Calculated properties

compound & system & method & remark & ¹⁷O quadrupole coupling constant (C_Q) [MHz] \\
\hline
InGaZnO$_{4}$ quenched into the amorphous state at 3 K ps⁻¹ & O atom (bonded to 1 In, 1 Ga and 2 Zn; 2.60 Å from the defect) at an O vacancy (charge 0; the missing O was bonded to 1 In, 1 Ga and 2 Zn; nearest metals Ga at 1.5 Å, Zn at 1.5 Å, In at 2.2 Å, Zn at 2.5 Å and Zn at 3.6 Å) & LAK on r²SCAN geometries & such values missed their lab check; a learned potential made the glass & -2.49 \\